Relaxed structures from a DFT study of Al(C2H5)Cp adsorbed on Al/Ru-terminated RuAl(110)

They can include metastable forms and reference structures, such as a clean host or a free molecule. Learned potentials proposed many of the starting structures, and made any amorphous part.

A slab (Al33C7H10Ru32), relaxed in rev-vdW-DF2 with the first 32 atoms held:
82
Lattice="10.3674 0 0 -3.4558 9.7744 0 0 0 25" pbc="T T F"
Ru 0.864 1.222 6
Al 3.456 1.222 6
Ru 6.048 1.222 6
Al 8.639 1.222 6
Al 0 3.665 6
Ru 2.592 3.665 6
Al 5.184 3.665 6
Ru 7.776 3.665 6
Ru -0.864 6.109 6
Al 1.728 6.109 6
Ru 4.32 6.109 6
Al 6.912 6.109 6
Al -1.728 8.553 6
Ru 0.864 8.553 6
Al 3.456 8.553 6
Ru 6.048 8.553 6
Al 0 0 8.116
Ru 2.592 0 8.116
Al 5.184 0 8.116
Ru 7.776 0 8.116
Ru -0.864 2.444 8.116
Al 1.728 2.444 8.116
Ru 4.32 2.444 8.116
Al 6.912 2.444 8.116
Al -1.728 4.887 8.116
Ru 0.864 4.887 8.116
Al 3.456 4.887 8.116
Ru 6.048 4.887 8.116
Ru -2.592 7.331 8.116
Al 0 7.331 8.116
Ru 2.592 7.331 8.116
Al 5.184 7.331 8.116
Ru 0.847 1.23 10.207
Al 3.47 1.237 10.161
Ru 6.057 1.215 10.217
Al 8.634 1.226 10.191
Al 0.013 3.684 10.222
Ru 2.59 3.664 10.207
Al 5.191 3.66 10.219
Ru 7.785 3.659 10.217
Ru -0.858 6.126 10.248
Ru 4.321 6.111 10.207
Al 6.902 6.091 10.162
Ru 0.85 8.542 10.248
Al 3.442 8.534 10.222
Al -1.739 8.56 10.229
Ru 6.034 8.566 10.207
Al 1.736 6.104 10.287
Ru 7.797 0.034 12.285
Ru 2.615 0.107 12.282
Ru 4.302 2.369 12.296
Ru 9.478 2.413 12.285
Al 1.69 2.483 12.34
Al 3.518 4.843 12.291
Ru 6.112 4.929 12.296
Ru 7.682 7.275 12.284
Al 5.134 7.354 12.341
Al -3.432 9.758 12.317
Al 6.88 2.466 12.365
Al -1.66 4.871 12.36
Ru 0.903 4.885 12.447
Al -0.013 7.34 12.394
Ru 2.607 7.294 12.447
Al 1.767 9.716 12.36
Al -1.538 8.422 14.219
C 1.664 5.246 14.512
C 0.294 5.659 14.5
C 2.52 6.456 14.512
C 1.674 7.61 14.5
C 0.229 7.168 14.659
H -0.494 5.05 14.948
H 1.986 8.556 14.948
H 2.008 4.312 14.962
H 3.514 6.443 14.962
H 0.139 1.03 15.417
H 6.013 9.371 15.419
H -0.109 7.407 15.691
C 10.307 0.083 15.947
C -2.277 8.96 15.988
H -2.495 8.029 16.543
H -1.459 9.46 16.539
H 9.947 0.345 16.955

A slab (Al33C7H10Ru32), relaxed in rev-vdW-DF2 with the first 32 atoms held:
82
Lattice="10.3674 0 0 -3.4558 9.7744 0 0 0 25" pbc="T T F"
Ru 0.864 1.222 6
Al 3.456 1.222 6
Ru 6.048 1.222 6
Al 8.639 1.222 6
Al 0 3.665 6
Ru 2.592 3.665 6
Al 5.184 3.665 6
Ru 7.776 3.665 6
Ru -0.864 6.109 6
Al 1.728 6.109 6
Ru 4.32 6.109 6
Al 6.912 6.109 6
Al -1.728 8.553 6
Ru 0.864 8.553 6
Al 3.456 8.553 6
Ru 6.048 8.553 6
Al 0 0 8.116
Ru 2.592 0 8.116
Al 5.184 0 8.116
Ru 7.776 0 8.116
Ru -0.864 2.444 8.116
Al 1.728 2.444 8.116
Ru 4.32 2.444 8.116
Al 6.912 2.444 8.116
Al -1.728 4.887 8.116
Ru 0.864 4.887 8.116
Al 3.456 4.887 8.116
Ru 6.048 4.887 8.116
Ru -2.592 7.331 8.116
Al 0 7.331 8.116
Ru 2.592 7.331 8.116
Al 5.184 7.331 8.116
Ru 0.865 1.223 10.231
Ru 6.035 1.21 10.203
Al 8.652 1.235 10.228
Al -0.004 3.65 10.229
Ru 2.6 3.658 10.232
Ru 7.773 3.685 10.198
Ru -0.848 6.114 10.193
Al 1.737 6.104 10.22
Ru 4.335 6.098 10.227
Al 6.913 6.132 10.212
Al -1.746 8.537 10.153
Ru 0.859 8.545 10.203
Al 3.455 8.539 10.204
Ru 6.036 8.568 10.206
Al 3.466 1.243 10.261
Al 5.18 3.67 10.269
Al 6.956 2.403 12.175
Al 1.755 2.441 12.327
Ru 0.846 4.879 12.305
Al 3.429 4.891 12.329
Al 8.623 4.93 12.266
Ru 2.613 7.338 12.303
Al 5.229 7.325 12.329
Ru -2.542 7.402 12.275
Ru -0.916 9.692 12.289
Ru 4.315 9.722 12.29
Al 1.691 9.758 12.282
Al 10.329 0.028 12.359
Ru 9.491 2.451 12.386
Ru 6.053 4.912 12.426
Al 0.042 7.296 12.354
Ru 4.414 2.478 12.574
C 7.856 2.943 14.235
Al 3.275 1.073 14.264
C 7.327 4.339 14.256
C 6.767 2.076 14.506
H 8.917 2.665 14.458
C 5.897 4.249 14.478
C 5.511 2.822 14.598
H 6.873 1.002 14.699
H 7.929 5.134 14.711
H 5.342 5.014 15.027
H 4.846 2.567 15.434
H -1.356 8.643 16.131
H 0.965 0.219 16.211
C 3.073 0.834 16.22
H 4.033 0.473 16.631
C -1.517 9.635 16.581
H 2.897 1.822 16.684
H -1.607 9.497 17.67

A slab (Al33C7H10Ru32), relaxed in rev-vdW-DF2 with the first 32 atoms held:
82
Lattice="10.3674 0 0 -3.4558 9.7744 0 0 0 25" pbc="T T F"
Ru 0.864 1.222 6
Al 3.456 1.222 6
Ru 6.048 1.222 6
Al 8.639 1.222 6
Al 0 3.665 6
Ru 2.592 3.665 6
Al 5.184 3.665 6
Ru 7.776 3.665 6
Ru -0.864 6.109 6
Al 1.728 6.109 6
Ru 4.32 6.109 6
Al 6.912 6.109 6
Al -1.728 8.553 6
Ru 0.864 8.553 6
Al 3.456 8.553 6
Ru 6.048 8.553 6
Al 0 0 8.116
Ru 2.592 0 8.116
Al 5.184 0 8.116
Ru 7.776 0 8.116
Ru -0.864 2.444 8.116
Al 1.728 2.444 8.116
Ru 4.32 2.444 8.116
Al 6.912 2.444 8.116
Al -1.728 4.887 8.116
Ru 0.864 4.887 8.116
Al 3.456 4.887 8.116
Ru 6.048 4.887 8.116
Ru -2.592 7.331 8.116
Al 0 7.331 8.116
Ru 2.592 7.331 8.116
Al 5.184 7.331 8.116
Ru 0.863 1.22 10.207
Al 3.463 1.216 10.218
Ru 6.056 1.216 10.217
Al 8.652 1.24 10.22
Al 5.175 3.648 10.161
Ru 2.594 3.667 10.207
Ru 7.782 3.682 10.249
Ru -0.879 6.098 10.248
Al 1.713 6.09 10.22
Ru 4.306 6.123 10.209
Al 6.899 6.115 10.228
Ru 0.873 8.546 10.217
Al -1.713 8.568 10.162
Al 3.45 8.558 10.191
Ru 6.03 8.559 10.208
Al 0.008 3.66 10.287
Al 10.332 0.038 12.341
Al 1.789 2.401 12.292
Ru 4.383 2.486 12.295
Ru 5.953 4.83 12.286
Al 3.406 4.91 12.344
Al 5.205 7.314 12.326
Ru -2.57 7.435 12.276
Ru 2.611 7.364 12.283
Ru -0.88 9.703 12.296
Ru 4.297 9.744 12.285
Al 5.155 0.023 12.364
Ru -0.824 2.438 12.444
Al 6.979 2.428 12.361
Ru 0.88 4.853 12.444
Al 8.626 4.895 12.398
Al 0.036 7.275 12.359
Al 7.092 5.97 14.218
C -0.055 2.798 14.508
C 8.942 3.209 14.498
C 0.8 4.01 14.509
C -0.049 5.163 14.499
C -1.492 4.717 14.653
H 8.156 2.599 14.948
H 0.26 6.108 14.948
H 0.29 1.865 14.958
H 1.794 3.998 14.959
H 8.525 4.963 15.679
H 5.48 7.116 15.812
C 6.453 6.622 15.981
H -2.745 8.477 16.032
H 6.246 5.755 16.634
C 7.432 7.592 16.661
H -1.956 7.123 16.854
H 7.053 7.95 17.632

A slab (Al33C7H10Ru32), relaxed in rev-vdW-DF2 with the first 32 atoms held:
82
Lattice="10.3674 0 0 -3.4558 9.7744 0 0 0 25" pbc="T T F"
Ru 0.864 1.222 6
Al 3.456 1.222 6
Ru 6.048 1.222 6
Al 8.639 1.222 6
Al 0 3.665 6
Ru 2.592 3.665 6
Al 5.184 3.665 6
Ru 7.776 3.665 6
Ru -0.864 6.109 6
Al 1.728 6.109 6
Ru 4.32 6.109 6
Al 6.912 6.109 6
Al -1.728 8.553 6
Ru 0.864 8.553 6
Al 3.456 8.553 6
Ru 6.048 8.553 6
Al 0 0 8.116
Ru 2.592 0 8.116
Al 5.184 0 8.116
Ru 7.776 0 8.116
Ru -0.864 2.444 8.116
Al 1.728 2.444 8.116
Ru 4.32 2.444 8.116
Al 6.912 2.444 8.116
Al -1.728 4.887 8.116
Ru 0.864 4.887 8.116
Al 3.456 4.887 8.116
Ru 6.048 4.887 8.116
Ru -2.592 7.331 8.116
Al 0 7.331 8.116
Ru 2.592 7.331 8.116
Al 5.184 7.331 8.116
Ru 0.87 1.238 10.248
Ru 6.049 1.224 10.207
Al 8.63 1.204 10.161
Al 5.169 3.646 10.221
Al -0.012 3.673 10.228
Ru 2.578 3.655 10.248
Ru 7.761 3.68 10.207
Ru -0.881 6.117 10.207
Al 1.743 6.125 10.162
Ru 4.33 6.102 10.218
Al 6.906 6.115 10.191
Al 3.463 8.547 10.219
Ru 6.057 8.547 10.217
Al -1.715 8.571 10.223
Ru 0.862 8.551 10.207
Al 3.464 1.217 10.287
Ru 7.841 0.042 12.295
Ru 9.41 2.386 12.283
Al 6.862 2.467 12.341
Al -1.705 4.869 12.317
Ru 6.067 4.921 12.283
Ru 0.885 4.994 12.281
Ru 2.575 7.258 12.297
Ru 7.751 7.299 12.287
Al -0.038 7.372 12.341
Al 1.79 9.732 12.291
Ru 2.633 -0.001 12.446
Ru 4.335 2.41 12.447
Al 1.714 2.453 12.394
Al 3.492 4.83 12.361
Al 5.153 7.354 12.364
Al -3.386 9.757 12.361
Al 0.186 3.534 14.218
C 3.393 0.363 14.511
C 2.022 0.775 14.498
C 4.248 1.573 14.512
C 3.401 2.728 14.499
C 1.956 2.285 14.658
H 1.235 0.167 14.948
H 3.713 3.673 14.947
H 5.242 1.56 14.963
H 0.281 9.204 14.962
H 7.715 4.426 15.429
H -1.641 5.88 15.419
H 1.617 2.522 15.69
C -0.562 4.059 15.987
C 8.547 4.93 15.952
H -0.754 3.124 16.546
H 0.247 4.58 16.532
H 8.188 5.187 16.962

A slab (Al33C7H10Ru32), relaxed in rev-vdW-DF2 with the first 32 atoms held:
82
Lattice="10.3674 0 0 -3.4558 9.7744 0 0 0 25" pbc="T T F"
Ru 0.864 1.222 6
Al 3.456 1.222 6
Ru 6.048 1.222 6
Al 8.639 1.222 6
Al 0 3.665 6
Ru 2.592 3.665 6
Al 5.184 3.665 6
Ru 7.776 3.665 6
Ru -0.864 6.109 6
Al 1.728 6.109 6
Ru 4.32 6.109 6
Al 6.912 6.109 6
Al -1.728 8.553 6
Ru 0.864 8.553 6
Al 3.456 8.553 6
Ru 6.048 8.553 6
Al 0 0 8.116
Ru 2.592 0 8.116
Al 5.184 0 8.116
Ru 7.776 0 8.116
Ru -0.864 2.444 8.116
Al 1.728 2.444 8.116
Ru 4.32 2.444 8.116
Al 6.912 2.444 8.116
Al -1.728 4.887 8.116
Ru 0.864 4.887 8.116
Al 3.456 4.887 8.116
Ru 6.048 4.887 8.116
Ru -2.592 7.331 8.116
Al 0 7.331 8.116
Ru 2.592 7.331 8.116
Al 5.184 7.331 8.116
Ru 0.847 1.197 10.168
Al 3.466 1.214 10.246
Ru 6.034 1.217 10.22
Al 8.634 1.225 10.225
Ru 2.617 3.686 10.198
Ru 7.792 3.662 10.227
Ru -0.858 6.102 10.215
Al 1.709 6.104 10.227
Ru 4.317 6.116 10.202
Al 6.931 6.126 10.152
Al -1.72 8.549 10.239
Ru 6.033 8.542 10.182
Ru 0.856 8.556 10.237
Al 3.45 8.559 10.224
Al 5.187 3.644 10.271
Al 0.002 3.678 10.254
Al 1.712 2.44 12.074
Ru 7.776 0.018 12.314
Al 6.903 2.449 12.288
Al -1.67 4.862 12.34
Al 3.511 4.899 12.295
Ru 6.119 4.991 12.293
Ru 2.555 7.318 12.292
Ru 7.726 7.269 12.296
Al 5.124 7.371 12.345
Al 6.896 9.7 12.251
Ru 2.574 0.042 12.404
Ru -0.83 2.41 12.4
Ru 0.902 4.899 12.429
Al -0.053 7.334 12.359
Al 1.735 9.768 12.356
Ru 4.291 2.414 12.535
C 2.024 1.647 14.089
C 0.792 2.496 14.057
H 1.935 0.538 14.302
H -0.221 2.007 14.264
Al 5.501 3.778 14.257
C 1.165 3.787 14.625
C 3.091 2.458 14.679
C 2.509 3.733 15.018
H 0.451 4.546 14.955
H 3.859 1.988 15.298
H 3.021 4.537 15.549
H 8.032 3.268 15.983
H 7.745 5.015 15.989
C 5.915 3.819 16.194
C 7.416 4.063 16.434
H 5.601 2.871 16.665
H 5.321 4.614 16.677
H 7.658 4.096 17.509
